With transition-state theory on HSE06-D3(BJ)//r²SCAN+rVV10 with a ωB97M-V cluster correction, we obtain for the etch step (*Si)2(*SiF)Si• + COF2(g) → (*Si)2(*SiF)SiF + COF(g) (the dangling bond taking F from COF2) on Si(100)-(2×1), with one F on each dimer atom (1.18 nm² cell) (remark: r2SCAN+rVV10 missed its lab check on barriers; semilocal DFT tends to lower or remove radicals' barriers) a lg(r/s⁻¹) per free surface site at 25 °C, starting from the gas at a pressure of 1 Torr of -19.0, a lg(r/s⁻¹) per free surface site at 250 °C, starting from the gas at a pressure of 1 Torr of -9.8, a lg(r/s⁻¹) per free surface site at 600 °C, starting from the gas at a pressure of 1 Torr of -4.6, a common logarithm of the elementary-step rate constant in s⁻¹ at 25 °C, referenced to the adsorbed state of -13.5, a common logarithm of the elementary-step rate constant in s⁻¹ at 250 °C, referenced to the adsorbed state of -2.2 and a common logarithm of the elementary-step rate constant in s⁻¹ at 600 °C, referenced to the adsorbed state of 3.9. Calculations on H2O(a) → OH(a) + H(a) on CoAl(110)-Al/Co with r²SCAN+rVV10//rev-vdW-DF2 (remark: the same calculation in rev-vdW-DF2 missed its lab check; the slab's lower magnetic state isn't used) yield a reaction barrier measured from the adsorbed reactant of 0.49 eV and a TS energy vs. gas-phase reactant of 0.01 eV. With r²SCAN+rVV10, we obtain for initially unpassivated copper (110) surface with nitrogen adsorbed to an areal density of 16.7 atoms/nm² (surface area of 0.72 nm² per cell) (remark: a rebuilt layer, which a real surface needn't reach; from a provisional projection; the slab may be too thin) a ⟨ICOHP⟩ of intact Cu–Cu back bonds prior to surface modification (lifted surface Cu bearing 2 added N) of -0.84 eV and a ⟨ICOHP⟩ of intact backbonds to Cu after modification (lifted surface Cu bound to 2 added N) of -0.46 eV. With transition-state theory on HSE06-D3(BJ)//r²SCAN+rVV10, we obtain for the reaction AsH3(g) → AsH2* + H* (dissociative adsorption; AsH2 goes to the Si atom and H to the P atom) at the two atoms of one dimer (bare Si and bare P) on clean Si(001) 2×1 (A = 2.36 nm² per surface cell) (remark: r2SCAN+rVV10 missed its lab check on barriers; its electronic state is in doubt; the adsorbed state is at another site) a log k (base 10, s⁻¹) referenced to the adsorbed state, T = 400 °C of 5.5, a log k (base 10, s⁻¹) referenced to the adsorbed state, T = 600 °C of 7.2, a log k (base 10, s⁻¹) referenced to the adsorbed state, T = 800 °C of 8.3 and a log k (base 10, s⁻¹) referenced to the adsorbed state, T = 1000 °C of 9.1.